DFT results

B2GP-PLYP-D3(BJ)//ωB97X-D3(BJ) predicts that dissociative electron attachment to gas-phase Fe(CO)2(NO) forming NO⁻ and Fe(CO)2 (remark: not checked against measurements; the double hybrid and the other functionals disagree; spin-contaminated) has a thermochemical threshold energy at 0 K of 0.96 eV.

r2SCAN+rVV10 predicts that the reaction [S]* + TaCl5 → Cl* + [S]TaCl4* at a full inhibitor layer of butanethiol (bound by BuSH → C4H9* + S* + ½ H2; 2.7 per nm²) on bare W(110) (1.48 nm² cell) (remark: not checked against measurements) has a reaction energy (from the separated reactants to the adsorbed products) of -0.40 eV.

r2SCAN+rVV10 gives a surface Ti atom (bonded to 3 O, and to O of the adsorbate; 0.6 Å above the adsorbate-free surface's top heavy atom) beside intact adsorbed OH on TiN(111) with a mixed O/OH termination (O:OH = 2:1) filling all sites of the next N layer (surface coverage 1.08 nm⁻²) (remark: an idealized termination; at best metastable, as a reacted form is lower; a bond of the surface opens) a shortest bond length Ti-O of 1.79 Å, a longest bond length Ti-O of 1.97 Å and a bond length Ti-O (to the adsorbate) of 1.81 Å.

transition-state theory on HSE06-D3(BJ)//r2SCAN+rVV10 predicts that the etch step NF3(g) → F (on 1 Ge) + NF2 (near the surface, with no covalent bond to it) (NF3 breaking its N-F bond) on bare Ge(111), with adatoms and rest atoms (2×2) (1.66 nm² cell) (remark: not checked against measurements; the path was followed in a higher electronic state) has a log10 of the rate of crossing the barrier in s⁻¹ (from the gas at 1 Torr, per free site, 25 °C) of -6.3, a log10 of the rate of crossing the barrier in s⁻¹ (from the gas at 1 Torr, per free site, 250 °C) of -2.4, a log10 of the rate of crossing the barrier in s⁻¹ (from the gas at 1 Torr, per free site, 600 °C) of -0.1, a log10 of the rate constant of crossing the barrier in s⁻¹ (from the adsorbed state, 25 °C) of 1.6 and a log10 of the rate constant of crossing the barrier in s⁻¹ (from the adsorbed state, 250 °C) of 6.2.

rev-vdW-DF2 gives an 8-layer stack of H-MoTe2 in AbA BcB CaC AbA BcB CaC AbA BcB stacking (site letters run upward through the stack, cations lowercase and anions uppercase) (remark: not checked against measurements) a valence band maximum relative to the vacuum above of -5.066 eV and a conduction band minimum relative to the vacuum above of -4.483 eV.

harmonic transition-state theory on rev-vdW-DF2 predicts that the bond scission of adsorbed CH3C(O)O that gives CH2C(O)O* and H* on molybdenum (321) (remark: this method missed its lab check on barriers) has a log10 of the forward rate constant in s⁻¹ (200 °C) of 4.4, a log10 of the forward rate constant in s⁻¹ (300 °C) of 5.6, a log10 of the forward rate constant in s⁻¹ (400 °C) of 6.5 and a log10 of the backward rate constant in s⁻¹ (300 °C, per site at unit coverages) of 2.9.

r2SCAN-D4//PBE0-D3(BJ) gives the gas-phase reaction P(NEtMe)3 → P(NHMe)(NEtMe)2 + C2H4 (remark: not checked against measurements) an activation enthalpy at 298 K (one step) of 261.7 kJ/mol.

rev-vdW-DF2 predicts that the bond scission of adsorbed CHCOH that gives CHCO* and H* on copper (111) (remark: not checked against measurements) has a reaction energy (each species adsorbed separately) of -0.16 eV.

ωB97X-D3(BJ) gives the WCl5 + HOSiH2OSiH2OH → W(OSiH2OSiH2OH)Cl4 + HCl transition state (gas phase) (doublet path; second reactant: a molecular model of a pair of neighbouring silanols; surface modeled: silica) a W-Cl distance (breaking bond) of 2.58 Å, a W-Cl Mayer bond order (breaking bond) of 0.54, a H-O distance (breaking bond) of 1.29 Å, a H-O Mayer bond order (breaking bond) of 0.31, a W-O distance (forming bond) of 1.97 Å and a W-O Mayer bond order (forming bond) of 0.77.

r2SCAN+rVV10 predicts that AlMe2Cl adsorbed on fluorinated α-Al2O3(0001), with 15.3 bridging F per nm² (adsorbed as the whole molecule, 0.73 per square nanometre) has a deformation energy of the surface of 0.02 eV, a deformation energy of the adsorbate of 0.02 eV, an interaction energy of the deformed adsorbate and surface of -0.46 eV and a nonlocal dispersion term of the adsorption energy of -0.28 eV.

RPBE//rev-vdW-DF2 predicts that the elementary step CH3CHCH* → CH2CHCH* + H* at the Al/Rh-terminated (110) surface of RhAl (remark: not checked against measurements) has a reaction energy (each species adsorbed separately) of 0.49 eV.

transition-state theory on r2SCAN+rVV10 gives the reaction Hf(NMe2)4 → Hf(NMe2)3* + NMe2* (with further changes of bonds; Hf(NMe2)4 = tetrakis(dimethylamido)hafnium) on hydroxylated wurtzite ZnO(0001), with 5.6 bridging OH per nm² (1.08 nm² cell, gas at 10 Pa) (remark: this method missed its lab check on sticking probabilities; crowded by its periodic images; includes a rearrangement of the surface; other bonds change too; the polar slab has an unscreened field; the saddle may be that of another motion; with estimated vibrations) a log10 of the net rate per site in s⁻¹, ignoring competing reactions (150 °C) of 4.1, a log10 of the net rate per site in s⁻¹, ignoring competing reactions (250 °C) of 4.1, a log10 of the net rate per site in s⁻¹, ignoring competing reactions (350 °C) of 4.0 and a log10 of the net rate per site in s⁻¹, ignoring competing reactions (450 °C) of 3.8.